interfacial As dangling bond backed by two Ga and one Al, with H added, in Al$_2$O$_3$ on As-terminated GaAs(001), site in GaAs, distance to interface 2 = 1.0 Å, lower (001) face with As termination, next to Al$_2$O$_3$
functional: DFT-HSE06
remark: one site in one model; a metastable level; a lower structure may be missing; a nearby site is lower; a lower state of another sort isn't counted; this method missed its lab check
transition level above valence band of GaAs (+2/+1): 0.71 eV